crystal	symmetry	method	result
Zn5SbTe3Br	P1	r2SCAN+rVV10	volume 28 Å³/atom
Ca4BiBr5	Cmmm	r2SCAN+rVV10	volume 33 Å³/atom
Ra2ZnSi	P63/mmc, no. 194	linear response in PBEsol	electron-phonon coupling constant λ 0.35
Ti2NbAu	P42/mmc, no. 131	r2SCAN+rVV10	spectrally averaged (700–1350 nm) volume-normalised absorption of a small nanosphere in water 2.7 μm² per μm³; spectrally averaged (400–700 nm) volume-normalised absorption of a small nanosphere in water 15.7 μm² per μm³
CsGeI2Br	Pm, no. 6	r2SCAN+rVV10, averaged at 300 K	mean hole effective mass mh* 0.10 m0
CaZn(SCN)4	P-1, no. 2	DD-r2SCANH with spin-orbit coupling	theoretical VBM–CBM gap 6.3 eV
BaBi3	Pm-3m, no. 221	PBEsol	PBEsol (∂P/∂T)_V at 300 K 4.11 MPa/K; magnitude of (∂P/∂T)_V at 300 K from PBEsol 4.11 MPa/K
P4O6S4	I-4c2	r2SCAN+rVV10	E_f -1.4 eV per atom